Q: What does DFT (LDA) give for trigonal SnGe (tin germanide) in P3m1 (at 4.5 GPa) (remark: without LO-TO splitting)?
A: The maximum zone-center phonon frequency (no LO-TO splitting) is 258 cm⁻¹.

Q: What does PET-MAD-S 1.6+D3(BJ) (machine-learned potential) give for cubic Zn3HgSe4 (zinc mercury selenide) in P-43m?
A: The energy of mixing ΔE_mix (reference states: ZnSe and HgSe, both in space group F-43m) is 16.07 meV/atom.

Task: estimate the DFT-r2SCAN result for cubic Mg-Ni-Au compound Mg2NiAu in Fm-3m.
Answer: frequency of the lowest Γ-point optical mode (negative values denote imaginary frequencies) 99.13 cm⁻¹, electron-phonon coupling parameter 0.290 and mean free path l_e of conduction electrons at 300 K 16.58 nm

Task: estimate the DFT-r2SCAN result for cubic Cd4S3O in P-43m.
Answer: reciprocal of the direction-averaged inverse hole effective mass 0.299 m_0, highest zone-center phonon frequency of the computed cell 374.0 cm⁻¹ and energy of mixing ΔE_mix (reference states: CdS and CdO, both in space group F-43m) 41.04 meV/atom